Within DFT-r2SCAN, D03-ordered CoFe3 is found to have a 450 nm reflectance of 54 %, a 550 nm reflectance of 56 %, a 633 nm reflectance of 57 % and a 650 nm reflectance of 57 %.
Within DFT-r2SCAN, Zn3Cu2Ti (P63/mmc) is found to have a 450 nm reflectance of 44 %, a 550 nm reflectance of 42 %, a 633 nm reflectance of 51 % and a 650 nm reflectance of 53 %.
Al4RhCo3 (P4/mmm) was studied in DFT-r2SCAN, where its 450 nm reflectance equals 42 %, its 550 nm reflectance equals 47 %, its 633 nm reflectance equals 49 % and its 650 nm reflectance equals 49 %.
Within DFT-r2SCAN, ZnNiSm (P-62m) is found to have a 450 nm reflectance of 58 %, a 550 nm reflectance of 56 %, a 633 nm reflectance of 56 % and a 650 nm reflectance of 56 %.
Within DFT-r2SCAN, SnAl2Rh5Y2 (P4/mbm) is found to have a 450 nm reflectance of 41 %, a 550 nm reflectance of 56 %, a 633 nm reflectance of 59 % and a 650 nm reflectance of 59 %.
Ga2V3Nb (C2/m) was studied in DFT-r2SCAN, where its 450 nm reflectance equals 54 %, its 550 nm reflectance equals 54 %, its 633 nm reflectance equals 54 % and its 650 nm reflectance equals 55 %.
ZrY2Te4 (C2/m) was studied in r²SCAN+rVV10, where its 450 nm reflectance equals 33 %, its 550 nm reflectance equals 30 %, its 633 nm reflectance equals 33 % and its 650 nm reflectance equals 33 %.
Rh5LaSb2 (Immm) was studied in DFT-r2SCAN, where its 450 nm reflectance equals 52 %, its 550 nm reflectance equals 60 %, its 633 nm reflectance equals 61 % and its 650 nm reflectance equals 60 %.
SnCo2Sc2 (Cmmm) was studied in DFT-r2SCAN, where its 450 nm reflectance equals 50 %, its 550 nm reflectance equals 52 %, its 633 nm reflectance equals 52 % and its 650 nm reflectance equals 52 %.
AlZnPd (I4mm) was studied in DFT-r2SCAN, where its 450 nm reflectance equals 50 %, its 550 nm reflectance equals 54 %, its 633 nm reflectance equals 60 % and its 650 nm reflectance equals 61 %.
Within DFT-r2SCAN, Fe2Rh4ZnGa (P4/mmm) is found to have a 450 nm reflectance of 62 %, a 550 nm reflectance of 59 %, a 633 nm reflectance of 57 % and a 650 nm reflectance of 57 %.
SnNiCu2 (Pmmn) was studied in DFT-r2SCAN, where its 450 nm reflectance equals 53 %, its 550 nm reflectance equals 43 %, its 633 nm reflectance equals 51 % and its 650 nm reflectance equals 53 %.
Within r²SCAN+rVV10, SnHg2Cs2I4 (I4/mmm) is found to have a 450 nm reflectance of 24 %, a 550 nm reflectance of 27 %, a 633 nm reflectance of 28 % and a 650 nm reflectance of 27 %.
Within DFT-r2SCAN, GaIn4Zn3Sr2 (P-4m2) is found to have a 450 nm reflectance of 60 %, a 550 nm reflectance of 57 %, a 633 nm reflectance of 62 % and a 650 nm reflectance of 63 %.
Ca2Mg3Zn4 (Cmce) was studied in DFT-r2SCAN, where its 450 nm reflectance equals 65 %, its 550 nm reflectance equals 75 %, its 633 nm reflectance equals 76 % and its 650 nm reflectance equals 76 %.
PtScSi (P-62m) was studied in DFT-r2SCAN, where its 450 nm reflectance equals 42 %, its 550 nm reflectance equals 42 %, its 633 nm reflectance equals 45 % and its 650 nm reflectance equals 46 %.